Calculated properties

Crystal & Case & Theory & Remark & Isotropic ¹H HFCC [MHz] & ¹H hyperfine coupling tensor principal component (smallest in magnitude) [MHz] & Intermediate-magnitude principal value of the ¹H hyperfine tensor [MHz] & ¹H hyperfine coupling tensor principal component (largest in magnitude) [MHz] \\
\hline
low-density a-InGaZnO4 model with ρ = 4.75 g·cm⁻³ & H atom (nearest O at 0.973 and 2.36 Å; its O has Ga at 2.07 Å (which has 5 O), Zn at 2.15 Å (4 O), In at 2.32 Å (5 O)) at interstitial H (charge 0; as a hydroxyl; nearest metals Ga at 2.4 Å, Zn at 2.6 Å, In at 2.7 Å, Ga at 3.2 Å and Zn at 3.2 Å) & r2SCAN & not checked against measurements; a learned potential made the glass; it may ionize in a larger cell & 0.1 & -0.8 & -1.1 & 2.3 \\